Computed values

ωB97M-V//r2SCAN+rVV10 gives the reaction Al* + 3 F* + 3 CF3COOH(g) → Al vacancy + Al(CF3COO)3(g) + 3 HF(g) at a top Al atom (originally bonded to 3 F and 3 O) on fluorinated α-Al2O3(0001), with 10.2 F per nm² (in a rebuilt form of the surface, 1.37 nm² cell) (remark: r2SCAN+rVV10 missed its lab check on which materials etch; the surface has many rebuilt forms, and lower ones may exist) an overall reaction energy, normalized per atom removed of 4.61 eV. RPBE//r2SCAN+rVV10 gives the etch reaction YF3(s) + CO(g) → YF3(CO)(g) of YF3 bulk (space group Pnma) (remark: only r2SCAN+rVV10 has a lab check's verdict) an overall reaction energy, normalized per atom removed of 2.22 eV. rev-vdW-DF2//r2SCAN+rVV10 predicts that the reaction Sc* + 3 F* + 2 CH3CN(g) → Sc vacancy + ScF3(CH3CN)2(g) at a top Sc atom (originally bonded to 5 F) on ScF3(100) at its fivefold site (1.62 nm² cell) (remark: not checked against measurements; includes a rearrangement of the surface; the vacancy's form may be peculiar to r2SCAN+rVV10) has an overall reaction energy, normalized per atom removed of 3.23 eV. rev-vdW-DF2//r2SCAN+rVV10 gives the reaction Zr* + 4 F* + CH3CN(g) → ZrF4(CH3CN)(g) at the added Zr atom (originally bonded to 6 F) on β-ZrF4(100) with one added ZrF4 unit (1.54 nm² slab cell) (remark: not checked against measurements) an overall reaction energy, normalized per atom removed of 0.63 eV. HSE06-D3(BJ)//r2SCAN+rVV10 gives the reaction Ni* + 2 F* + 2 pyridine(g) → Ni vacancy + NiF2(py)2(g) (py = pyridine) at a top Ni atom (originally bonded to 5 F) on NiF2(110) slab (1.20 nm² slab cell) (remark: not checked against measurements; a structure isn't fully relaxed; another spin state is close in energy) an overall reaction energy, normalized per atom removed of 2.65 eV. rev-vdW-DF2//r2SCAN+rVV10 gives the etch reaction CdF2(s) + CO(g) → CdF2(CO)(g) of bulk CdF2 (space group Fm-3m) (remark: only r2SCAN+rVV10 has a lab check's verdict) an overall reaction energy, normalized per atom removed of 2.36 eV. HSE06-D3(BJ)//r2SCAN+rVV10 gives the reaction Ti* + 4 F* + 4 HNMe2(g) → Ti vacancy + Ti(NMe2)4(g) + 4 HF(g) at a top Ti atom (originally bonded to 4 O and 2 F) on fluorinated anatase TiO2(101) surface bearing 10.3 F per nm² (1.16 nm² slab cell) (remark: r2SCAN+rVV10 missed its lab check on which materials etch) an overall reaction energy, normalized per atom removed of 7.48 eV. RPBE//r2SCAN+rVV10 gives the etch reaction SnF4(s) + 4 CH3OH(g) → Sn(OCH3)4(g) + 4 HF(g) of bulk SnF4 (space group I4/mmm) (remark: only r2SCAN+rVV10 has a lab check's verdict) an overall reaction energy, normalized per atom removed of 1.76 eV. RPBE//r2SCAN+rVV10 gives the reaction Al* + 3 F* + HBr(g) → Al vacancy + AlF2Br(g) + HF(g) at a top Al atom (originally bonded to 5 F) on α-AlF3 (11-20) (1.39 nm² slab cell) (remark: r2SCAN+rVV10 missed its lab check on which materials etch) an overall reaction energy, normalized per atom removed of 2.42 eV. HSE06-D3(BJ)//r2SCAN+rVV10 predicts that the reaction Ga* + 3 F* + NMe3(g) → Ga vacancy + GaF3(NMe3)(g) at a top Ga atom (originally bonded to 5 F) on GaF3(01-12) surface at its five-coordinated site (2.01 nm² slab cell) (remark: not checked against measurements) has an overall reaction energy, normalized per atom removed of 2.35 eV. RPBE//r2SCAN+rVV10 gives the reaction Fe* + 2 HCl(g) + 2 N2H4(g) → FeCl2(N2H4)2(g) + H2(g) at the added Fe atom (originally bonded to 4 Fe) on Fe(110) with an adatom (1.44 nm² cell) (remark: not checked against measurements) an overall reaction energy, normalized per atom removed of -1.79 eV. HSE06-D3(BJ)//r2SCAN+rVV10 gives the etch reaction AgCl(s) + HCOOH(g) → Ag(HCOO)(g) + HCl(g) of AgCl bulk (space group Fm-3m) (remark: only r2SCAN+rVV10 has a lab check's verdict) an overall reaction energy, normalized per atom removed of 3.09 eV. ωB97M-V//r2SCAN+rVV10 predicts that the etch reaction 1/2 Y2O3(s) + 3 HCl(g) + 2 pyridine(g) → YCl3(py)2(g) + 1.5 H2O(g) (py = pyridine) of Y2O3 bulk (space group Ia-3) (remark: only r2SCAN+rVV10 has a lab check's verdict) has an overall reaction energy, normalized per atom removed of -1.60 eV. ωB97M-V//r2SCAN+rVV10 predicts that the reaction Ni* + 2 Cl* + HBr(g) → NiClBr(g) + HCl(g) at the added Ni atom (originally bonded to 4 Cl) on (10-14) NiCl2 with one additional NiCl2 unit (1.44 nm² slab cell) (remark: r2SCAN+rVV10 missed its lab check on which materials etch) has an overall reaction energy, normalized per atom removed of 1.34 eV. rev-vdW-DF2//r2SCAN+rVV10 predicts that the etch reaction CoO(s) + 2 HCl(g) + 2 CO(g) → CoCl2(CO)2(g) + H2O(g) of CoO bulk (space group Fm-3m) (remark: only r2SCAN+rVV10 has a lab check's verdict; another spin state is close in energy) has an overall reaction energy, normalized per atom removed of -1.88 eV. rev-vdW-DF2//r2SCAN+rVV10 predicts that the reaction Hf* + 4 F* + 4 SiCl4(g) → Hf vacancy + HfCl4(g) + 4 SiFCl3(g) at a top Hf atom (originally bonded to 6 F) on HfF4(-111) slab (1.78 nm² slab cell) (remark: r2SCAN+rVV10 missed its lab check on which materials etch) has an overall reaction energy, normalized per atom removed of 1.27 eV. RPBE//r2SCAN+rVV10 predicts that the etch reaction MgF2(s) + NH3(g) → MgF(NH2)(g) + HF(g) of MgF2 bulk (space group P42/mnm) (remark: only r2SCAN+rVV10 has a lab check's verdict) has an overall reaction energy, normalized per atom removed of 4.33 eV.